[r2SCAN] orthorhombic ZnHo2BaO5 in Pnma: 44 component of the elastic stiffness tensor in Voigt notation = 59.8 GPa, 55 component of the elastic stiffness tensor in Voigt notation = 94.9 GPa, 66 component of the elastic stiffness tensor in Voigt notation = 42.8 GPa
[r2SCAN] tetragonal ordered Zr0.25Ti0.75Co in P4/mmm: 11 component of the elastic stiffness tensor in Voigt notation = 251 GPa, 12 component of the elastic stiffness tensor in Voigt notation = 92.1 GPa, 13 component of the elastic stiffness tensor in Voigt notation = 103 GPa, 33 component of the elastic stiffness tensor in Voigt notation = 251 GPa, 44 component of the elastic stiffness tensor in Voigt notation = 78.3 GPa, 66 component of the elastic stiffness tensor in Voigt notation = 81.1 GPa
[r2SCAN] Ti6Sn2Sb in P-62m: 11 component of the elastic stiffness tensor in Voigt notation = 181 GPa, 12 component of the elastic stiffness tensor in Voigt notation = 102 GPa, 13 component of the elastic stiffness tensor in Voigt notation = 93.9 GPa, 33 component of the elastic stiffness tensor in Voigt notation = 138 GPa, 44 component of the elastic stiffness tensor in Voigt notation = 58.3 GPa
[r2SCAN] orthorhombic Al2NiY in Cmcm: 11 component of the elastic stiffness tensor in Voigt notation = 187 GPa, 12 component of the elastic stiffness tensor in Voigt notation = 59.3 GPa, 13 component of the elastic stiffness tensor in Voigt notation = 83.6 GPa, 22 component of the elastic stiffness tensor in Voigt notation = 144 GPa, 23 component of the elastic stiffness tensor in Voigt notation = 48.6 GPa, 33 component of the elastic stiffness tensor in Voigt notation = 174 GPa
[r2SCAN+rVV10] triclinic GeSbF5 in P1: 11 component of the elastic stiffness tensor in Voigt notation = 20.7 GPa, 12 component of the elastic stiffness tensor in Voigt notation = 14.1 GPa, 13 component of the elastic stiffness tensor in Voigt notation = 14.1 GPa, 22 component of the elastic stiffness tensor in Voigt notation = 42.0 GPa, 23 component of the elastic stiffness tensor in Voigt notation = 4.8 GPa, 33 component of the elastic stiffness tensor in Voigt notation = 25.1 GPa
[r2SCAN] hexagonal Ir6LaGe4 in P-6m2: 11 component of the elastic stiffness tensor in Voigt notation = 365 GPa, 12 component of the elastic stiffness tensor in Voigt notation = 162 GPa, 13 component of the elastic stiffness tensor in Voigt notation = 162 GPa, 33 component of the elastic stiffness tensor in Voigt notation = 338 GPa, 44 component of the elastic stiffness tensor in Voigt notation = 94.7 GPa
[r2SCAN+U+rVV10] triclinic Ta2FeF12 in P-1: 24 component of the elastic stiffness tensor in Voigt notation = 1.7 GPa, 25 component of the elastic stiffness tensor in Voigt notation = 0.7 GPa, 26 component of the elastic stiffness tensor in Voigt notation = 0.1 GPa, 34 component of the elastic stiffness tensor in Voigt notation = -0.5 GPa, 35 component of the elastic stiffness tensor in Voigt notation = -3.6 GPa, 36 component of the elastic stiffness tensor in Voigt notation = 1.7 GPa
[r2SCAN] monoclinic Eu2P3O10 in Cm: 46 component of the elastic stiffness tensor in Voigt notation = -7.5 GPa